When Na<sub>3</sub>PSe<sub>4</sub> (P-42<sub>1</sub>c) is calculated with PBE, the electron effective mass is 0.55 m_e.
When a neutral C-on-Si antisite (site 4 of 6) in Si2GeC (P1) (36-atom cell, from the pure elements) is calculated with PBEsol, the formation energy is 2.96 eV.
We ran LDA on MoWGeSi<sub>3</sub> (P4mm) and found that its lattice constant a is 3.204 Å and its lattice constant c is 7.866 Å.
We ran PBEsol on an As substitutional on Se (AsSe) in spinel Rh<sub>2</sub>CuSe<sub>4</sub> (3.12% As doping) and found that its density of states within about 0.4 eV of the Fermi level is 0.380 states/eV per atom.
We ran PET-OMat-S+D3(BJ) (machine-learned potential) on Fe substituting for W in WMoS2Se2 (P3m1) (1 in 4) and found that its substitution energy is 1.90 eV.
We ran PBE+D3(BJ) on In<sub>6</sub>Se<sub>5</sub>S (Cm) and found that its volume is 25.5 Å³/atom.
We ran vdW-DF-C09 on the (001) surface of MnP-type NiSi (Pnma) (5.6 Å thick) (remark: doubtful: it includes the strain energy of another functional's geometry) and found that its surface energy is 2.39 J/m2.
We ran r2SCAN on a neutral vacancy on the C sublattice (VC) (site 1 of 6) in PbSi<sub>5</sub>C<sub>6</sub> (Pm) (24-atom supercell, elemental reference states) and found that its formation energy is 2.14 eV.
When PdAs<sub>2</sub> (Pa-3) is calculated with LDA, the density of states within about 0.4 eV of the Fermi level is 0.270 states/eV per atom.
We ran PBE on BeGeAs<sub>2</sub> (Cm) and found that its volume is 20.4 Å³/atom.
We ran rigid-ion Morse (force field) on the (10-10) surface of h-BN-type MgO (18.1 Å thick) and found that its surface energy is 1.08 J/m2. Measurements on MgO (Fm-3m) find a mean surface energy of 1.04 J/m² (total surface energy, extrapolated to 0 K, heat of solution).
We ran WC on a Cu substitutional on Ni (CuNi) (site 1 of 3) in Ni<sub>5</sub>FeO<sub>6</sub> (C2/m) (substituted fraction x = 1/10) (remark: not the ground state) and found that its density of states within about 0.4 eV of the Fermi level is 0.699 states/eV per atom, its spin polarisation near the Fermi level is -41.22 %, its net spin moment of the cell is 25.06 μB and its largest spin moment on one atom is 3.821 μB.
When a N substitutional on O (NO) (site 2 of 3) in beta-MgSO<sub>4</sub> (6.25% N doping) is calculated with mBJ, the net spin moment of the cell is 1 μB and the largest spin moment on one atom is 0.611 μB.
We ran r2SCAN on ordered Al<sub>0.75</sub>In<sub>0.25</sub>As (P-43m) and found that its volume is 24.1 Å³/atom.
When an isolated sheet of Ga<sub>2</sub>In<sub>2</sub>SSe<sub>3</sub> (Cm) (1 ML) is calculated with PBE0@PBE, the calculated band gap is 3.21 eV.
We ran r2SCAN on a neutral vacancy on the Pd sublattice (VPd) in PdK<sub>2</sub>Cl<sub>4</sub> (P4/mmm) (28-atom supercell, elemental reference states) and found that its formation energy is 3.98 eV.
When the (111) surface of Al<sub>3</sub>Ce (Pm-3m) (19.9 Å thick) is calculated with PET-OMat-S (machine-learned potential), the surface energy is 0.96 J/m2.
We ran PBEsol on the (100) surface of AlInCs<sub>2</sub>Br<sub>4</sub>Cl<sub>2</sub> (I4/mmm) (11.9 Å thick) (remark: doubtful: the cell's symmetry or starting geometry may have kept it from a lower structure) and found that its mean distance to the nearest neighbour is 2.741 Å, its distance between the film's outermost nuclei is 11.13 Å and its shortest distance between two atoms is 2.255 Å.
When a (110) film of HfCd (about 9 Å thick ({100} on the underlying cubic axes), with Li for the outermost Cd) is calculated with PBEsol, the mean distance to the nearest neighbour is 2.898 Å, the height between the outermost atoms is 6.214 Å and the distance from a replaced site to the nearest atom of the rest of the film is 2.873 Å.
We ran PBE+D3(BJ) on an isolated sheet of ZrSSe (R3m) (3 ML) and found that its cleavage energy is 0.45 J/m2.
We ran PBE on the (110) surface of BN (F-43m) (5.1 Å film) and found that its electron affinity is 3.97 eV. As measured, BN (cubic, F-43m) has an electron affinity of -0.3 eV.
When GaAlSc<sub>2</sub>O<sub>6</sub> (R3) is calculated with MACE-MPA-0 (machine-learned potential), the formation energy is -3.07 eV/atom.
We ran r²SCAN+rVV10 on an isolated sheet of ordered VCl<sub>1.5</sub>Br<sub>1.5</sub> and found that its largest spin moment on one atom is 1.821 μB.
We ran revPBE+D3(BJ) on the (010) surface of PbGeO4 (Cmmm) (6.9 Å film) and found that its calculated smallest direct gap is 0.443 eV.